Computed values

r2SCAN+rVV10 gives VPt2SSe5 (P3m1) a magnetic moment of 0.14 Bohr magnetons per atom.

LAK predicts that FeAlSn (I4mm, No. 107) (+1.5% (001) biaxial strain) has a magnetic moment of 0.70 Bohr magnetons per atom.

r2SCAN meta-GGA gives strontium cobalt tungstate (Fm3̄m, No. 225) (cell parameters taken from Ba₂CoWO₆) a magnetic moment of 0.30 Bohr magnetons per atom.

PBEsol+SOC gives Mn₂CrSi (I4/mmm, No. 139) (remark: doubtful) a magnetic moment of 0.28 Bohr magnetons per atom.

optB88-vdW predicts that Ta₄Co₃Ir₃Al₆ (C2, No. 5) has a magnetic moment of 0.15 Bohr magnetons per atom.

rSCAN predicts that Ru₂CoAl (P4/mmm, No. 123) has a magnetic moment of 0.70 Bohr magnetons per atom.

DFT-LDA predicts that Cs₂InCrCl₆ (Fm3̄m, No. 225) (remark: not the ground state) has a magnetic moment of 0.30 Bohr magnetons per atom.

SCAN predicts that RuTiTaO₆ (P4₂nm, No. 102) (remark: doubtful: the run may have ended in a false, metastable or unconverged electronic or spin state) has a magnetic moment of 0.02 Bohr magnetons per atom.

r2SCAN meta-GGA gives manganese(III) oxide (R3̄, No. 148) ((0001) plane strained biaxially by -3%, remaining dimensions unchanged) a magnetic moment of 1.60 Bohr magnetons per atom.

DFT (PBEsol) predicts that Cr2BiTe6 (P-31m) has a magnetic moment of 0.50 Bohr magnetons per atom.

HSE06 hybrid DFT gives Rb₂MoWCl₁₂ (R3̄m, No. 166) (+3% (0001) biaxial strain) a magnetic moment of 0.12 Bohr magnetons per atom.

HSE06 hybrid DFT gives manganese ditelluride (Cmce, No. 64) a magnetic moment of 1.05 Bohr magnetons per atom.

PBEsol+U predicts that Cs₂MnCl₅Br (I4mm, No. 107) (spin spiral, turn angle 120°) has a magnetic moment of 0.00 Bohr magnetons per atom.

MS-PBEl predicts that ZrMn6AlIn3Sn2 (P-6m2) (spins alternating (0001) planes) has a magnetic moment of 0.00 Bohr magnetons per atom.

v2-sregTM gives WCo₇ (Fm3̄m, No. 225) a magnetic moment of 1.04 Bohr magnetons per atom.

DFT-LDA gives Fe₂Pt₃Ni₂ (Cm, No. 8) a magnetic moment of 1.07 Bohr magnetons per atom.